Relaxed structures from a DFT study of Al(C2H5)I2 adsorbed on Al-terminated D023-ZrAl3(110)

They can include metastable forms and reference structures, such as a clean host or a free molecule. Learned potentials proposed many of the starting structures, and made any amorphous part.

A slab (Al67C2H5I2Zr18), relaxed in rev-vdW-DF2 with the first 48 atoms held:
94
Lattice="12.1265 0 0 -0.2084 12.1247 0 0 0 27.5" pbc="T T F"
Al 6.063 0 6
Al 0.993 1.01 6
Al 8.05 2.021 6
Al 2.979 3.031 6
Al 10.036 4.042 6
Al 4.966 5.052 6
Al -0.104 6.062 6
Al 6.952 7.073 6
Al 1.882 8.083 6
Al 8.938 9.094 6
Al 3.869 10.104 6
Al 10.925 11.114 6
Al 3.529 0.505 7.417
Zr 10.662 1.439 7.417
Zr 5.437 2.602 7.417
Al 0.444 3.537 7.417
Al 7.502 4.546 7.417
Zr 2.508 5.481 7.417
Zr 9.41 6.644 7.417
Al 4.416 7.579 7.417
Al 11.474 8.588 7.417
Zr 6.481 9.523 7.417
Zr 1.256 10.685 7.417
Al 8.389 11.62 7.417
Al 6.063 0 8.834
Al 0.993 1.01 8.834
Al 8.05 2.021 8.834
Al 2.979 3.031 8.834
Al 10.036 4.042 8.834
Al 4.966 5.052 8.834
Al -0.104 6.062 8.834
Al 6.952 7.073 8.834
Al 1.882 8.083 8.834
Al 8.938 9.094 8.834
Al 3.869 10.104 8.834
Al 10.925 11.114 8.834
Zr 3.451 0.581 10.25
Al 10.584 1.516 10.25
Al 5.515 2.525 10.25
Zr 0.522 3.46 10.25
Zr 7.423 4.623 10.25
Al 2.43 5.558 10.25
Al 9.488 6.567 10.25
Zr 4.495 7.502 10.25
Zr 11.396 8.665 10.25
Al 6.403 9.599 10.25
Al 1.334 10.608 10.25
Zr 8.467 11.543 10.25
Al 6.06 0.001 11.584
Al 8.05 2.028 11.57
Al 10.046 4.044 11.61
Al 12.017 6.058 11.582
Al 1.882 8.085 11.587
Al 3.869 10.106 11.588
Al 1.004 1.026 11.72
Al 2.966 3.017 11.727
Al 4.979 5.06 11.697
Al 6.943 7.056 11.71
Al 8.952 9.104 11.718
Al 10.913 11.106 11.713
Zr 10.643 1.45 13.04
Zr 5.441 2.589 13.046
Zr 2.506 5.493 13.046
Zr 9.447 6.63 13.075
Zr 6.481 9.529 13.052
Zr 1.271 10.682 13.053
Al 7.432 4.611 13.345
Al 3.462 0.565 13.418
Al 0.468 3.496 13.407
Al 4.509 7.49 13.357
Al 11.423 8.679 13.36
Al 8.433 11.591 13.355
Al 8.031 2.003 14.219
Al -0.024 6.084 14.214
Al 1.913 8.095 14.245
Al 3.879 10.095 14.245
Al 5.845 12.12 14.233
Al 10.001 3.981 14.37
Al 0.986 1.034 14.538
Al 2.948 3.013 14.548
Al 8.923 9.188 14.523
Al 10.905 11.127 14.526
Al 4.905 4.981 14.578
Al 7.047 7.177 14.608
Al 9.901 6.702 15.843
I 5.937 6.116 16.892
I 9.822 4.2 17.119
H 10.896 8.719 17.058
C 10.425 7.789 17.428
H 8.484 8.712 17.892
H 11.215 7.23 17.959
C 9.272 8.12 18.388
H 8.795 7.208 18.778
H 9.62 8.703 19.256

A slab (Al67C2H5I2Zr18), relaxed in rev-vdW-DF2 with the first 48 atoms held:
94
Lattice="12.1265 0 0 -0.2084 12.1247 0 0 0 27.5" pbc="T T F"
Al 6.063 0 6
Al 0.993 1.01 6
Al 8.05 2.021 6
Al 2.979 3.031 6
Al 10.036 4.042 6
Al 4.966 5.052 6
Al -0.104 6.062 6
Al 6.952 7.073 6
Al 1.882 8.083 6
Al 8.938 9.094 6
Al 3.869 10.104 6
Al 10.925 11.114 6
Al 3.529 0.505 7.417
Zr 10.662 1.439 7.417
Zr 5.437 2.602 7.417
Al 0.444 3.537 7.417
Al 7.502 4.546 7.417
Zr 2.508 5.481 7.417
Zr 9.41 6.644 7.417
Al 4.416 7.579 7.417
Al 11.474 8.588 7.417
Zr 6.481 9.523 7.417
Zr 1.256 10.685 7.417
Al 8.389 11.62 7.417
Al 6.063 0 8.834
Al 0.993 1.01 8.834
Al 8.05 2.021 8.834
Al 2.979 3.031 8.834
Al 10.036 4.042 8.834
Al 4.966 5.052 8.834
Al -0.104 6.062 8.834
Al 6.952 7.073 8.834
Al 1.882 8.083 8.834
Al 8.938 9.094 8.834
Al 3.869 10.104 8.834
Al 10.925 11.114 8.834
Zr 3.451 0.581 10.25
Al 10.584 1.516 10.25
Al 5.515 2.525 10.25
Zr 0.522 3.46 10.25
Zr 7.423 4.623 10.25
Al 2.43 5.558 10.25
Al 9.488 6.567 10.25
Zr 4.495 7.502 10.25
Zr 11.396 8.665 10.25
Al 6.403 9.599 10.25
Al 1.334 10.608 10.25
Zr 8.467 11.543 10.25
Al 8.051 2.022 11.586
Al 10.037 4.042 11.588
Al -0.102 6.058 11.583
Al 1.889 8.082 11.572
Al 3.87 10.116 11.606
Al 5.849 12.121 11.583
Al 1.009 1.022 11.72
Al 2.966 3.015 11.728
Al 4.972 5.062 11.696
Al 6.935 7.063 11.709
Al 8.948 9.105 11.712
Al 10.916 11.102 11.714
Zr 2.495 5.484 13.046
Zr 1.264 10.667 13.037
Zr 10.658 1.454 13.052
Zr 5.45 2.597 13.05
Zr 9.419 6.643 13.05
Zr 6.465 9.556 13.081
Al 4.476 7.51 13.34
Al 3.49 0.527 13.402
Al 0.506 3.47 13.42
Al 7.411 4.635 13.358
Al 11.447 8.63 13.354
Al 8.483 11.567 13.372
Al 6.089 0.061 14.223
Al 8.06 2.049 14.243
Al 10.027 4.051 14.245
Al 12.019 6.052 14.233
Al 1.865 8.066 14.22
Al 3.802 10.075 14.359
Al 1.02 1.003 14.539
Al 9.035 9.079 14.511
Al 10.941 11.097 14.527
Al 2.964 2.998 14.551
Al 4.901 4.998 14.575
Al 7.05 7.156 14.592
Al 6.478 9.861 15.858
H 8.629 0.014 16.918
I 5.994 6.1 16.906
I 3.988 10.08 17.119
H 8.586 9.644 17.346
C 7.62 10.17 17.464
C 7.874 11.659 17.747
H 7.14 0.089 17.883
H 7.119 9.689 18.323
H 8.475 11.806 18.66

A slab (Al67C2H5I2Zr18), relaxed in rev-vdW-DF2 with the first 48 atoms held:
94
Lattice="12.1265 0 0 -0.2084 12.1247 0 0 0 27.5" pbc="T T F"
Al 6.063 0 6
Al 0.993 1.01 6
Al 8.05 2.021 6
Al 2.979 3.031 6
Al 10.036 4.042 6
Al 4.966 5.052 6
Al -0.104 6.062 6
Al 6.952 7.073 6
Al 1.882 8.083 6
Al 8.938 9.094 6
Al 3.869 10.104 6
Al 10.925 11.114 6
Al 3.529 0.505 7.417
Zr 10.662 1.439 7.417
Zr 5.437 2.602 7.417
Al 0.444 3.537 7.417
Al 7.502 4.546 7.417
Zr 2.508 5.481 7.417
Zr 9.41 6.644 7.417
Al 4.416 7.579 7.417
Al 11.474 8.588 7.417
Zr 6.481 9.523 7.417
Zr 1.256 10.685 7.417
Al 8.389 11.62 7.417
Al 6.063 0 8.834
Al 0.993 1.01 8.834
Al 8.05 2.021 8.834
Al 2.979 3.031 8.834
Al 10.036 4.042 8.834
Al 4.966 5.052 8.834
Al -0.104 6.062 8.834
Al 6.952 7.073 8.834
Al 1.882 8.083 8.834
Al 8.938 9.094 8.834
Al 3.869 10.104 8.834
Al 10.925 11.114 8.834
Zr 3.451 0.581 10.25
Al 10.584 1.516 10.25
Al 5.515 2.525 10.25
Zr 0.522 3.46 10.25
Zr 7.423 4.623 10.25
Al 2.43 5.558 10.25
Al 9.488 6.567 10.25
Zr 4.495 7.502 10.25
Zr 11.396 8.665 10.25
Al 6.403 9.599 10.25
Al 1.334 10.608 10.25
Zr 8.467 11.543 10.25
Al 6.07 0.004 11.575
Al 8.044 2.015 11.611
Al 10.032 4.041 11.562
Al -0.103 6.068 11.583
Al 1.88 8.084 11.587
Al 3.865 10.112 11.589
Al 0.998 1.019 11.704
Al 2.974 3.015 11.708
Al 4.984 5.058 11.712
Al 6.954 7.073 11.686
Al 8.956 9.113 11.722
Al 10.906 11.1 11.72
Zr 10.649 1.455 13.03
Zr 2.506 5.479 13.043
Zr 9.427 6.64 13.042
Zr 1.255 10.67 13.046
Zr 5.444 2.579 13.111
Zr 6.467 9.534 13.05
Al 3.44 0.554 13.371
Al 0.492 3.483 13.383
Al 7.439 4.608 13.388
Al 4.493 7.498 13.413
Al 11.409 8.655 13.423
Al 8.43 11.588 13.414
Al 10.061 4.057 14.204
Al -0.088 6.069 14.235
Al 1.887 8.073 14.243
Al 3.852 10.088 14.245
Al 5.821 12.084 14.217
Al 8.099 2.039 14.363
Al 0.974 1.019 14.5
Al 2.926 3.046 14.495
Al 6.984 7.089 14.477
Al 8.95 9.116 14.544
Al 10.897 11.12 14.541
Al 4.908 5.045 14.637
Al 5.569 2.441 15.997
H 2.95 0.578 16.7
I 8.224 2.24 17.075
I 5.227 5.104 17.303
H 5.352 0.376 17.459
C 4.833 1.352 17.503
C 3.32 1.141 17.574
H 2.771 2.098 17.609
H 5.201 1.842 18.421
H 3.028 0.57 18.471

A slab (Al67C2H5I2Zr18), relaxed in rev-vdW-DF2 with the first 48 atoms held:
94
Lattice="12.1265 0 0 -0.2084 12.1247 0 0 0 27.5" pbc="T T F"
Al 6.063 0 6
Al 0.993 1.01 6
Al 8.05 2.021 6
Al 2.979 3.031 6
Al 10.036 4.042 6
Al 4.966 5.052 6
Al -0.104 6.062 6
Al 6.952 7.073 6
Al 1.882 8.083 6
Al 8.938 9.094 6
Al 3.869 10.104 6
Al 10.925 11.114 6
Al 3.529 0.505 7.417
Zr 10.662 1.439 7.417
Zr 5.437 2.602 7.417
Al 0.444 3.537 7.417
Al 7.502 4.546 7.417
Zr 2.508 5.481 7.417
Zr 9.41 6.644 7.417
Al 4.416 7.579 7.417
Al 11.474 8.588 7.417
Zr 6.481 9.523 7.417
Zr 1.256 10.685 7.417
Al 8.389 11.62 7.417
Al 6.063 0 8.834
Al 0.993 1.01 8.834
Al 8.05 2.021 8.834
Al 2.979 3.031 8.834
Al 10.036 4.042 8.834
Al 4.966 5.052 8.834
Al -0.104 6.062 8.834
Al 6.952 7.073 8.834
Al 1.882 8.083 8.834
Al 8.938 9.094 8.834
Al 3.869 10.104 8.834
Al 10.925 11.114 8.834
Zr 3.451 0.581 10.25
Al 10.584 1.516 10.25
Al 5.515 2.525 10.25
Zr 0.522 3.46 10.25
Zr 7.423 4.623 10.25
Al 2.43 5.558 10.25
Al 9.488 6.567 10.25
Zr 4.495 7.502 10.25
Zr 11.396 8.665 10.25
Al 6.403 9.599 10.25
Al 1.334 10.608 10.25
Zr 8.467 11.543 10.25
Al 6.068 0.004 11.584
Al 8.048 2.009 11.606
Al 10.029 4.043 11.572
Al 12.02 6.067 11.583
Al 1.881 8.083 11.588
Al 3.867 10.103 11.587
Al 1.003 1.023 11.714
Al 2.97 3.019 11.711
Al 4.983 5.062 11.709
Al 6.946 7.062 11.696
Al 8.953 9.109 11.728
Al 10.909 11.102 11.72
Zr 10.654 1.457 13.037
Zr 9.423 6.641 13.046
Zr 5.453 2.569 13.081
Zr 2.499 5.482 13.05
Zr 6.468 9.528 13.05
Zr 1.26 10.671 13.052
Al 7.442 4.615 13.34
Al 3.435 0.557 13.372
Al 0.471 3.495 13.355
Al 4.507 7.49 13.358
Al 11.412 8.654 13.42
Al 8.428 11.598 13.402
Al 10.053 4.059 14.22
Al -0.101 6.073 14.233
Al 1.891 8.074 14.245
Al 3.858 10.076 14.243
Al 5.83 12.064 14.224
Al 8.117 2.05 14.359
Al 0.978 1.028 14.527
Al 2.883 3.046 14.511
Al 10.898 11.122 14.539
Al 4.868 4.968 14.592
Al 7.018 7.127 14.576
Al 8.955 9.127 14.551
Al 5.439 2.261 15.857
I 5.924 6.025 16.905
H 3.306 12.099 16.935
I 7.928 2.044 17.119
H 3.325 2.472 17.337
C 4.296 1.956 17.463
C 4.054 0.467 17.761
H 4.793 12.047 17.903
H 4.789 2.449 18.318
H 3.453 0.324 18.673

A slab (Al67C2H5I2Zr18), relaxed in rev-vdW-DF2 with the first 48 atoms held:
94
Lattice="12.1265 0 0 -0.2084 12.1247 0 0 0 27.5" pbc="T T F"
Al 6.063 0 6
Al 0.993 1.01 6
Al 8.05 2.021 6
Al 2.979 3.031 6
Al 10.036 4.042 6
Al 4.966 5.052 6
Al -0.104 6.062 6
Al 6.952 7.073 6
Al 1.882 8.083 6
Al 8.938 9.094 6
Al 3.869 10.104 6
Al 10.925 11.114 6
Al 3.529 0.505 7.417
Zr 10.662 1.439 7.417
Zr 5.437 2.602 7.417
Al 0.444 3.537 7.417
Al 7.502 4.546 7.417
Zr 2.508 5.481 7.417
Zr 9.41 6.644 7.417
Al 4.416 7.579 7.417
Al 11.474 8.588 7.417
Zr 6.481 9.523 7.417
Zr 1.256 10.685 7.417
Al 8.389 11.62 7.417
Al 6.063 0 8.834
Al 0.993 1.01 8.834
Al 8.05 2.021 8.834
Al 2.979 3.031 8.834
Al 10.036 4.042 8.834
Al 4.966 5.052 8.834
Al -0.104 6.062 8.834
Al 6.952 7.073 8.834
Al 1.882 8.083 8.834
Al 8.938 9.094 8.834
Al 3.869 10.104 8.834
Al 10.925 11.114 8.834
Zr 3.451 0.581 10.25
Al 10.584 1.516 10.25
Al 5.515 2.525 10.25
Zr 0.522 3.46 10.25
Zr 7.423 4.623 10.25
Al 2.43 5.558 10.25
Al 9.488 6.567 10.25
Zr 4.495 7.502 10.25
Zr 11.396 8.665 10.25
Al 6.403 9.599 10.25
Al 1.334 10.608 10.25
Zr 8.467 11.543 10.25
Al 6.067 0.001 11.585
Al 8.048 2.019 11.586
Al 10.047 4.04 11.567
Al -0.098 6.062 11.614
Al 1.88 8.081 11.561
Al 3.867 10.103 11.573
Al 1.006 1.028 11.72
Al 2.961 3.028 11.71
Al 4.977 5.069 11.709
Al 6.956 7.068 11.704
Al 8.96 9.106 11.724
Al 10.91 11.1 11.723
Zr 10.646 1.443 13.043
Zr 5.423 2.609 13.043
Zr 9.431 6.624 13.049
Zr 6.481 9.54 13.041
Zr 1.263 10.683 13.05
Zr 2.521 5.506 13.097
Al 3.458 0.575 13.417
Al 0.483 3.499 13.351
Al 7.426 4.617 13.424
Al 4.519 7.517 13.407
Al 8.452 11.556 13.418
Al 11.424 8.623 13.451
Al 6.061 0.018 14.237
Al 8.032 2.017 14.239
Al 10.01 4.018 14.213
Al 1.908 8.143 14.192
Al 3.876 10.132 14.212
Al 12.007 6.017 14.381
Al 0.986 1.041 14.539
Al 2.962 3.025 14.535
Al 6.982 7.089 14.512
Al 8.954 9.097 14.547
Al 10.915 11.104 14.544
Al 4.99 4.987 14.657
Al 2.592 6.019 15.97
H 4.488 8.735 16.395
H 1.967 8.39 16.905
I 0.131 5.291 17.083
C 2.741 7.642 17.171
C 4.098 8.323 17.344
I 4.591 4.542 17.386
H 4.86 7.618 17.71
H 2.401 7.236 18.141
H 4.048 9.159 18.061
